Calculated properties

With DFT-HSE06, we obtain for a H interstitial defect in ZnAlAsS [R3m, rhombohedral] an ε(1+/1-) − E_v of 1.13 eV and an E_c − ε(1+/1-) of 1.14 eV.
With DFT-r2SCAN, we obtain for a (01-12)-oriented surface of AgRuF₆ [R-3, rhombohedral] (F termination above 2 F) an out-of-plane displacement of outer fluorine atoms (positive away from the slab centre) of 0.05 Å.
Calculations on a (001)-oriented surface of Hg₃Bi₄Sb₂ [P-1, triclinic] (Sb termination above Hg₂Bi₃) with r2SCAN+rVV10 yield an average surface stress (f_xx + f_yy)/2 (positive in tension) of -0.1 N/m.
With DD-RSH-CAM, we obtain for interstitial N in bixbyite In2O3 [Ia-3] (remark: further charges may be stable) an ε(3+/2+) − E_v of 1.78 eV, an E_c − ε(3+/2+) of 1.91 eV, an ε(2+/1+) − E_v of 2.67 eV, an E_c − ε(2+/1+) of 1.02 eV, an ε(1+/0) − E_v of 3.14 eV and an E_c − ε(1+/0) of 0.56 eV.
With DFT-r2SCAN, we obtain for a (100)-oriented surface of cubic rubidium cadmium fluoride [Pm-3m, cubic] (half a layer of RbF termination above CdF₂, from the bulk band edges) an ionisation energy of 6.31 eV.
With DFT-r2SCAN, we obtain for a (110)-oriented surface of NaCl-type dysprosium monoselenide (DySe termination above DySe) an out-of-plane displacement of outer dysprosium atoms (positive away from the slab centre) of -0.23 Å and an out-of-plane displacement of outer selenium atoms (positive away from the slab centre) of 0.12 Å.
Calculations on a (102)-oriented surface of kesterite-type copper zinc germanium selenide (Cu₂ZnGeSe₄ termination above Cu₂ZnGeSe₄, from the bulk band edges) with DFT-HSE06 yield an E_vac − E_CBM of 4.61 eV.
Calculations on a (10-10)-oriented surface of Ba₃Ta₆Si₄O₂₆ [P-62m, hexagonal] (2 O termination above Ba, from the bulk band edges) with DFT-HSE06 yield an E_vac − E_CBM of 3.82 eV.